Calculated properties

When the reaction Hf(NMe2)4 → HfC8H24N4(H)* (in which the surface's O-H bond parts, with what it took from the surface in brackets; Hf(NMe2)4 = tetrakis(dimethylamido)hafnium) at a full inhibitor layer of benzotriazole (bound by benzotriazole + OH* → C6H4N3* + H2O; 4.2 per nm²) on amorphous HfO<sub>2</sub> with 6.7 OH/nm² (A = 1.19 nm² per cell) is calculated with r2SCAN+rVV10 (remark: one patch of a glass that a learned potential made; the inhibitors move aside, over an unknown barrier), the reacting N-H distance at the transition state is 1.68 Å and the reacting O-H distance at the transition state is 1.05 Å.